{"compound": "wurtzite gallium nitride", "system": "Ge–N complex (Ge_Ga–N_i), charge +1, spin 1/2, about C1 symmetry, nucleus: Ga with 4 N at 1.93 to 1.95 Å, 4.54 Å from the atom with the most spin", "method": "r2SCAN on HSE06 geometries", "nuclear quadrupole coupling constant (NQCC) of gallium-69 [MHz]": -5.07, "Voronoi atomic spin population ρ [electrons]": 0.005}
{"compound": "(0001) surface of AlN with three fluorine atoms for every four outermost aluminum atoms", "system": "surface Al atom (bonded to F and 3 N; 1.7 Å below the adsorbate-free surface's top heavy atom; one of 2 alike) beside intact adsorbed ZrCl4, coverage 1.00 per nm²", "method": "r2SCAN+rVV10", "remark": "the slab has an unscreened polarization field; a bond of the surface opens", "Al–F bond length [Å]": 1.65, "shortest Al–N bond [Å]": 1.91, "max. Al-N bond distance [Å]": 1.92}
{"compound": "Ru(CH3C(CH)C(CH2)CH3) on the Al/Ru-terminated RuAl(110) surface", "method": "rev-vdW-DF2", "remark": "this method missed its lab check; some starts fell apart, so it may be short-lived", "formation energy with Ru(s), CH4(g) and H2(g) as reference states [eV]": 5.39}
{"compound": "hydroxylated anatase TiO2(001) surface (4.7 terminal OH/nm²)", "system": "C atom (bonded to N and 2 C; C-N 1.35 Å, C-C 1.40 to 1.41 Å) of intact adsorbed benzotriazole, coverage 0.78 per nm²", "method": "r2SCAN+rVV10", "remark": "the real surface's full reconstruction is left out", "height relative to the topmost heavy atom of the surface before adsorption [Å]": 1.8}
{"compound": "adsorbate-free Nb(110) surface", "system": "ordered monolayer of the carboxylic acid C19H38O2 (R-COOH → RCOO* + ½ H2, R = octadecyl), 3.72 molecules per nm², 2 per cell", "method": "r2SCAN+rVV10 on rev-vdW-DF2 geometries", "remark": "this kind of calculation missed its lab check; such changes were mostly too negative; a carboxylate has bent over, and binds through its carbon too", "work function change upon coating [eV]": -1.17}
{"compound": "Si(100)-(2×1), with one Br on each dimer atom", "system": "one impact of a neutral 25 eV Cl atom, incident along the normal, aimed at a point 0.1 Å from the highest Si atom, on a line that passes 0.77 Å from Br 2.1 Å above the top and 0.10 Å from Si at the top, slab at 0 K, depths below the host's highest atom, negative above it", "method": "r2SCAN molecular dynamics", "remark": "one trajectory, not a mean", "potential energy change ΔV at 180 fs along the trajectory [eV]": 15.30, "potential energy change ΔV at 600 fs along the trajectory [eV]": 9.90}
{"compound": "amorphous HfSiO4", "system": "reaction Si-O + H2S → Si-SH + H-O of one molecule with one Si-O bond, at one 1.62 Å bond picked as typical, with the attacked Si bonded to 4 O, and the leaving O to 2 Si at an angle of 138° to the bond", "method": "transition-state theory on r2SCAN+rVV10", "remark": "not checked against measurements; a learned potential made the glass; no tunnelling or back reaction", "log₁₀ A (pre-exponential factor A in s⁻¹, with zero-point correction, 25 °C)": 14.2, "log₁₀ A (pre-exponential factor A in s⁻¹, with zero-point correction, 400 °C)": 13.3, "log₁₀ A (pre-exponential factor A in s⁻¹, with zero-point correction, 900 °C)": 13.1}
{"compound": "diamond (carbon)", "system": "Ni at a substitutional site (Ni_C), charge -2, spin 1, about C3v symmetry, nucleus: Ni with 4 C at 1.77 to 1.78 Å, part of the defect and with the most spin", "method": "PBEsol on HSE06 geometries", "Voronoi atomic spin population ρ [electrons]": 0.927}
{"compound": "gaseous B(OH)3", "system": "name: trihydroxyborane", "method": "G0W0@ωB97X-D3(BJ)//ωB97X-D3(BJ)", "remark": "not checked against measurements", "binding energy of occupied level 6 counted down from the HOMO, degenerate levels counted once [eV]": 31.9, "binding energy of occupied level 7 counted down from the HOMO, degenerate levels counted once [eV]": 33.1}
{"compound": "SiHF2/Mo5Si3(110) (Si-terminated)", "method": "optB88-vdW//rev-vdW-DF2", "remark": "the same calculation in rev-vdW-DF2 missed its lab check", "E_f [HF(g)/SiH4(g)/H2(g) reference] [eV]": -3.88}
{"compound": "bixbyite indium oxide", "system": "C–H complex (C_O–H_i), charge 0, spin 1/2, about C1 symmetry, nucleus: In with 5 O at 2.14 to 2.22 Å and 1 C at 2.40 Å, 2.4 Å from the atom with the most spin", "method": "r2SCAN on HSE06 geometries", "remark": "this charge is never the stable one; the isotropic part lacks core polarization", "¹¹⁵In isotropic hyperfine constant [MHz]": -59.8, "axial hyperfine parameter b for indium-115 (with A∥ = a + 2b) [MHz]": 7.23}
{"compound": "non-crystalline In–Ga–Zn oxide with [In]:[Ga]:[Zn] = 1:4:1", "system": "O atom (bonded to 3 Ga; 3.42 Å from the defect) at interstitial H (charge -1; as H on metal; nearest metals Ga at 1.6 Å, Ga at 1.6 Å, Ga at 2.5 Å, Ga at 3.1 Å and Ga at 3.3 Å)", "method": "r2SCAN meta-GGA", "remark": "such values missed their lab check; a learned potential made the glass; usually not the lowest form at this charge; includes a lasting rearrangement of the glass", "¹⁷O C_Q [MHz]": 3.43, "ηQ": 0.62}
{"compound": "GeS2 glass", "system": "reaction S-S + HBr → S-Br + H-S of one molecule with one S-S bond, at one 2.06 Å bond picked for a low transition state, with the attacked S bonded to 1 S and 1 Ge, and the leaving S to 2 S at an angle of 107° to the bond", "method": "PBE0-D3(BJ) on r2SCAN+rVV10 geometries", "remark": "barely checked against measurements; a learned potential made the glass; probably about 0.2 eV too low, to judge by coupled cluster on molecules; the highest of 3 saddles; a higher saddle may lie on the way", "barrier height ΔE‡ relative to the infinitely separated molecule and glass [eV]": 0.95, "barrier height from the molecule's lowest-energy configuration adjacent to the bond [eV]": 1.33}
{"compound": "zincblende gallium arsenide", "system": "Se–vacancy complex (Se_As–V_As), net spin 0 μB at charge +2 and 1 μB at charge +1", "method": "r2SCAN meta-GGA", "remark": "one charge is never the lowest (negative U); the pair isn't bound at some charges; the carrier changes its orbital on the way; one vibration describes it poorly; from an extrapolated curve; such barriers missed their lab check, and real ones can be far lower", "classical electron trapping barrier from configuration-coordinate potential energy curves, defect charge +2 before capture [eV]": 0.00}
{"compound": "loss of one H atom from adsorbed CHNH2 to the Co/Si-terminated CoSi2(110) surface, leaving CNH2* and H*", "method": "harmonic transition-state theory on r2SCAN+rVV10//rev-vdW-DF2", "remark": "the same calculation in rev-vdW-DF2 missed its lab check on barriers", "log10(k1/s⁻¹), forward step, T = 200 °C": 4.2, "log10(k1/s⁻¹), forward step, T = 300 °C": 5.9, "log10(k1/s⁻¹), forward step, T = 400 °C": 7.1, "log10 of the reverse rate constant in s⁻¹ at 300 °C, per site at unit coverages": 8.2}
{"compound": "beta-silicon carbide", "system": "Fe incorporated on the Si sublattice (Fe_Si), 3C polytype, charge +2, spin 1, about Td symmetry, nucleus: Fe with 4 C at 1.91 Å, part of the defect and with the most spin", "method": "HSE06 hybrid DFT", "remark": "transition-metal guests' couplings missed their lab check; may be spin-contaminated; the orbital term is left out, and may be large", "⁵⁷Fe hyperfine principal value of smallest magnitude [MHz]": -7.30, "intermediate-magnitude eigenvalue of the iron-57 hyperfine A-tensor [MHz]": -7.30, "largest-magnitude principal value of the ⁵⁷Fe hyperfine tensor [MHz]": -7.30, "core-polarization contribution to the ⁵⁷Fe isotropic hyperfine coupling constant [MHz]": -46.4}
{"compound": "a single Co adatom on two layers of pseudomorphic Pt on Ru(0001)", "method": "r2SCAN+rVV10", "remark": "the adatom is metastable, as it's lower once it enters or rearranges the surface; the added element's arrangement is assumed", "nearest-neighbour distance to Pt at the preferred adsorption site [Å]": 2.43, "perpendicular height over the clean surface's highest atom, in the most favorable site [Å]": 1.92, "Bader charge q in the most favorable site [e]": 0.67, "adatom local spin magnetic moment, magnitude, by Hirshfeld analysis at the energetically most favorable site [Bohr magnetons]": 2.47}
{"compound": "the reaction Si3H8* → SiH3SiH2* + SiH3* on Si-terminated NbSi2(10-12) precovered with 7.8 CH3O per nm²", "system": "1.53 nm² cell", "method": "harmonic transition-state theory on r2SCAN+rVV10//rev-vdW-DF2", "remark": "the same calculation in rev-vdW-DF2 missed its lab check on clean surfaces' barriers; the surface itself rearranges; an adsorbed state may be short-lived; the layer rearranges into a higher form than its reference, and a lower one may exist; only an estimate, as no saddle converged", "log10 of the reverse rate constant in s⁻¹ at 300 °C, per site at unit coverages": 0.6}
{"compound": "amorphous Ga2O3", "system": "O atom (bonded to 3 Ga at 1.89 to 1.92 Å) (the higher in coupling of 2 such), defect-free, quenched sample 8", "method": "r2SCAN with semicore states", "remark": "such values missed their lab check; a learned potential made the glass", "¹⁷O C_Q [MHz]": 6.14}
{"compound": "one adsorbed Co atom on a (111)-oriented Ir substrate compressed by 3% along both in-plane directions", "method": "RPBE", "remark": "the same calculation in r2SCAN+rVV10 missed its lab check on metal adatoms", "adsorption energy relative to the free atom (negative = bound) [eV]": -3.278}
{"compound": "amorphous HfO2 with 6.7 OH per nm²", "system": "Ti atom (bonded to 4 O, and to 2 O of the surface) of intact adsorbed Ti(OMe)4, coverage 0.84 per nm²", "method": "HSE06 ΔSCF on r2SCAN+rVV10 geometries", "remark": "not checked against measurements; one small patch, and a learned potential made the glass; a bond of the surface opens; less sure, as electrons probably drifted into a level that the hole pulls down; less sure for a transition metal in a compound", "core-level Ti 2p3/2 binding-energy shift (relative to Ti bonded to 4 O in gaseous Ti(OMe)4) [eV]": -0.18}
{"compound": "gas-phase oxidative addition CoCp(CO) + GeH4 → CoH(GeH3)Cp(CO)", "method": "ωB97X-D3(BJ)", "reaction entropy change ΔS at 298 K and a pressure of 1 bar [J/(mol K)]": -161.4, "zero-point energy correction to the reaction enthalpy [kJ/mol]": 11.6}
{"compound": "the reaction SiClN(CH3)2* → SiN(CH3)2* + Cl* on Ni/Si-terminated NiSi(010) (axes b < a < c)", "method": "harmonic transition-state theory on rev-vdW-DF2", "remark": "this method missed its lab check on barriers", "log10(k1/s⁻¹), forward step, T = 200 °C": 5.6, "log10(k1/s⁻¹), forward step, T = 300 °C": 6.9, "log10(k1/s⁻¹), forward step, T = 400 °C": 7.8, "log10 of the reverse rate constant in s⁻¹ at 300 °C, per site at unit coverages": 7.2}
{"compound": "non-crystalline In–Ga–Zn oxide with [In]:[Ga]:[Zn] = 2:1:1", "system": "O atom (neighbours Ga at 1.88 Å (which has 3 O), In at 2.10 Å (5 O), In at 2.15 Å (5 O); 3.01 Å from the defect) at an O vacancy with one H 2.3 Å away (charge -1; as H on metal; the missing O was bonded to 1 In and 2 Ga; the metals nearest to the vacant site are Ga at 1.7 Å, In at 1.7 Å, Ga at 2.2 Å, Zn at 3.2 Å and In at 3.2 Å)", "method": "r2SCAN meta-GGA", "remark": "such values missed their lab check; a learned potential made the glass; it may ionize in a larger cell; metals trap two of the electrons, and in HSE06 such forms are almost never as stable as charge +1", "¹⁷O C_Q [MHz]": 4.39, "ηQ": 0.46}